Computed values

- V2NiCu in P4/mmm, (110) slab, 5.3 Å film: r2SCAN+rVV10 electronic density of states near the Fermi level (within about 0.2 eV) 1.164 states/eV per atom
- MnPd4 in I4/m, (001) surface, 5.9 Å film: HLE17 (remark: not the ground state) electronic density of states near the Fermi level (within about 0.2 eV) 0.538 states/eV per atom, spin polarization near E_F -1.99 %, largest local magnetic moment (spin contribution) 4.418 μ_B
- Pd3Au4 in Immm, (010) surface, 9.8 Å film: DFT-HSE06 electronic density of states near the Fermi level (within about 0.2 eV) 0.285 states/eV per atom
- ScTiGe4, (010) film, about 9 Å thick (on the ordered crystal's own axes), with La for the outermost Sc: DFT-HSE06 electronic density of states near the Fermi level (within about 0.2 eV) 0.384 states/eV per atom, spin polarization near E_F -10.79 %, largest local magnetic moment (spin contribution) 0.544 μ_B
- Ti5Pd3 in P4/mmm, (110) slab, 10.2 Å film: DFT-PBEsol electronic density of states near the Fermi level (within about 0.2 eV) 1.119 states/eV per atom
- Hf2WIrO8 in Cmm2, (010) slab, 10.2 Å film: HISS electronic density of states near the Fermi level (within about 0.2 eV) 0.157 states/eV per atom
- AuAg in P-6m2, (11-20) slab, 4.3 Å film: WC electronic density of states near the Fermi level (within about 0.2 eV) 0.286 states/eV per atom
- Ba6Mg2In in Fmmm, (100) slab, 12.1 Å film: HSEsol electronic density of states near the Fermi level (within about 0.2 eV) 0.886 states/eV per atom
- La3Pt3P2, (001)-oriented slab, about 8 Å thick (on the ordered crystal's own axes), with Pd for the outermost Pt: rMS-RPBEl electronic density of states near the Fermi level (within about 0.2 eV) 0.462 states/eV per atom
- TiCuGeSi in P4/nmm, (100) slab, 3.6 Å film: DFT (LDA) electronic density of states near the Fermi level (within about 0.2 eV) 0.476 states/eV per atom
- Ti2CoGa in P4/mmm, (110) surface, 3.9 Å film: DFT-r2SCAN electronic density of states near the Fermi level (within about 0.2 eV) 0.889 states/eV per atom
- Y4Ag2InGa in R-3m: r2SCAN+D3(BJ)-ATM electronic density of states near the Fermi level (within about 0.2 eV) 0.644 states/eV per atom